Calculated properties

With r2SCAN, we obtain for a (010) slab of Ag$_{2}$PO$_{4}$ [Fddd, no. 70] (2 O termination above Ag) a direction-averaged surface stress (tensile positive) of 1.3 N/m.

With r2SCAN, we obtain for a (110) slab of Heusler Cu$_{2}$TiAl (Cu$_{2}$TiAl termination above Cu$_{2}$TiAl) a direction-averaged surface stress (tensile positive) of 2.3 N/m.

Calculations on the (10-10) surface of CeGa2 [P6/mmm] (ending in half a plane of Ce over Ga) with r2SCAN yield a direction-averaged surface stress (tensile positive) of 0.0 N/m.

Calculations on the (010) surface of SrBiO2Br [Cmcm] (ending in Br over Sr) with r2SCAN yield a direction-averaged surface stress (tensile positive) of -0.2 N/m.

Calculations on the (110) surface of Y6In2O [Fm-3m] (ending in half a plane of Y over Y2In2O) with r2SCAN yield a direction-averaged surface stress (tensile positive) of 1.3 N/m.

Calculations on a (001) slab of Sc$_{4}$O [Cmce, no. 64] (half a plane of O termination above Sc) with r2SCAN yield a direction-averaged surface stress (tensile positive) of 0.3 N/m.

With r2SCAN, we obtain for a (103) slab of DyCr$_{2}$Si$_{2}$ [I4/mmm, no. 139] (Cr termination above Si) a direction-averaged surface stress (tensile positive) of 0.6 N/m.

With r2SCAN, we obtain for a (101) slab of CoPt$_{4}$ [I4/mmm, no. 139] (half a plane of Co termination above Pt) a direction-averaged surface stress (tensile positive) of 3.2 N/m.